Calculated properties

compound, symmetry, theory, shear modulus [GPa], Young's modulus [GPa], experimental value
GdNi12B6, R-3m, r2SCAN, 107, 274, -
Hf2SiSe2, R-3m, r2SCAN+rVV10, 29, 72, -
AlHf3N2, P63/mmc, r2SCAN, 140, 338, -
BiRuSb14Te24, "Cm, no. 8", r2SCAN+rVV10, 18, 46, -
Ti6NbRh5, "Immm, no. 71", r2SCAN, 69, 186, -
FePd7, "Fm-3m, no. 225", r2SCAN, 62, 167, -
Co2PdSe4, "Fd-3m, no. 227", r2SCAN, 27, 74, -
LiMg8Ge4, "Pm-3m, no. 221", r2SCAN+rVV10, 30, 76, -
Ba2YPaO6, Fm-3m, r2SCAN, 65, 167, -
MnZr27Te26, P-6m2, r2SCAN, 56, 141, -
Ti11RhB24, "R-3m, no. 166", r2SCAN, 238, 547, -
NiSnCl6, P-31c, r2SCAN+rVV10, 12, 31, -
Fe2O3 (iron sesquioxide), "Ia-3, no. 206", r2SCAN, 77, 204, "Fe2O3 (hematite, R-3c): shear modulus 95.2 GPa, Young's modulus 200 GPa (approximate)"
Sm3Cu6Sn5, "Immm, no. 71", r2SCAN, 52, 132, -
Zn3WN4, "Pmn21, no. 31", r2SCAN, 67, 176, -
Cu2InAlTe4, "I-4, no. 82", r2SCAN, 24, 63, -